When tetragonal HfNiPt (P4/nmm, tetragonal) is calculated with DFT-r2SCAN, the average volume per atom is 16.1 Å³/atom.

We ran DFT-r2SCAN on Fe2Co5SiB2 (P4/mbm) and found that its 2p-projected electron count per B site in the occupied bands is 2.8 and its B 2p-band center vs. E<sub>F</sub> (occupied states) is -5.01 eV.

We ran DFT-HSE06 on RuO(PO4) (C2/c) and found that its calculated E<sub>gap</sub> is 1.81 eV.

When monoclinic KLiBeCl<sub>4</sub> (P2<sub>1</sub>/m, monoclinic) is calculated with DFT-HSE06, the calculated E<sub>gap</sub> is 6.64 eV.

We ran GW (G0W0 from r²SCAN) on triclinic Ag<sub>2</sub>Mo<sub>2</sub>O<sub>7</sub> and found that its renormalisation factor Z at the valence-band maximum is 0.73 and its QP weight at the CBM is 0.76.

When SrNi2Si3 (Cmcm) is calculated with DFT-r2SCAN, the K<sub>0</sub> is 123 GPa.

When NbPd12In3 (P4/mmm) is calculated with DFT-r2SCAN, the E<sub>form</sub> is -0.50 eV/atom.

We ran DFT-r2SCAN on triclinic Tl(NO<sub>3</sub>)<sub>2</sub> (P1, triclinic) and found that its Bader partial charge averaged over Tl sites is 1.33 e, its Bader partial charge averaged over N sites is 0.89 e and its Bader partial charge averaged over O sites is -0.52 e.

When monoclinic FrAsCl<sub>6</sub> (C2/c, monoclinic) is calculated with DFT-HSE06, the calculated E<sub>gap</sub> is 2.53 eV.

We ran DFT-HSE06 on hexagonal LaGdH<sub>2</sub>Cl<sub>4</sub> (P-6m2, hexagonal) and found that its calculated E<sub>gap</sub> is 5.30 eV.

When tetragonal LaPd<sub>4</sub>Ag<sub>2</sub> (I4/mmm, tetragonal) is calculated with DFT-r2SCAN, the reflectance at a wavelength of 450 nm is 48 %, the reflectance at a wavelength of 550 nm is 49 %, the reflectance at a wavelength of 633 nm is 51 % and the reflectance at a wavelength of 650 nm is 51 %.

When hexagonal YPdPtIn (P-6m2, hexagonal) is calculated with DFT-r2SCAN, the average Bader volume per Y atom is 15.0 Å³, the average Bader volume per Pd atom is 21.7 Å³, the average Bader volume per Pt atom is 24.7 Å³ and the average Bader volume per In atom is 19.3 Å³.